First-principles data

cubic NbCu3 (Fm-3m, cubic); r²SCAN; mean atomic volume: 13.1 Å^3/atom
LaNi4Ge (Cmmm); PBEsol+DMFT; maximum dynamically screened moment of a d shell in the paramagnetic state: 0.076 μ_B; largest instantaneous d-electron local moment: 1.012 μ_B; quasiparticle mass renormalization: 1.352
trigonal Mg2HgCdSe4 (P31m, trigonal); PBE0 (remark: doubtful: it includes the strain energy of another functional's geometry); energy relative to the ordered P3m1 structure: 0.229 meV per atom
monoclinic Pb2SiGe2 (Cm, monoclinic); r²SCAN; ΔH_f: 0.24 eV per atom
monoclinic MoTa2Nb4 (C2/m, monoclinic); PET-MAD-S 1.6 (machine-learned potential); mean atomic volume: 17.9 Å^3/atom
tetragonal FeGaAl (I4mm, tetragonal); WC; elastic tensor component C44: 147.2 GPa; Poisson's ratio (Voigt–Reuss–Hill average): 0.248; polycrystalline longitudinal sound velocity: 6.564 km s⁻¹; transverse wave speed c_T in a polycrystalline solid: 3.797 km s⁻¹; elastic-constant Debye temperature T_D: 537.5 K
CuAu-ordered AgInSe2 (P-4m2); GGA-PBEsol; energy relative to the ordered I-42d structure: 10.13 meV per atom
triclinic MgCdHg2Se4 (P-1, triclinic), biaxial ε_∥ = -2.4%, (010) plane; r²SCAN; lattice parameter a: 4.512 Å; b: 7.181 Å; c-axis length: 13.12 Å; mass density: 6.797 g/cc; avg. NN distance r_NN: 2.529 Å; min. Hg–1NN distance: 2.497 Å
NiAs-type VS, under 5 GPa; vdW-DF3-opt1; electronic DOS in a window of about ±0.2 eV centered on the Fermi energy: 0.712 states/eV per atom; mean Fermi speed: 3.779 10⁵ m/s
monoclinic Ta2PdS6 (C2/m, monoclinic), biaxial ε_∥ = +2%, (100) plane; HSE06+D3(BJ); computed minimum direct energy gap: 0.939 eV; strain energy: 7.654 meV per atom; mean biaxial stress (tension positive): 3.245 GPa
orthorhombic V6Cr2Mo3In (Immm, orthorhombic); HSE; mean atomic volume: 13.8 Å^3/atom
tetragonal HfAg3 (P4/nmm, tetragonal); MS-B86bl (remark: doubtful: it includes the strain energy of another functional's geometry); ΔH_f: -0.04 eV per atom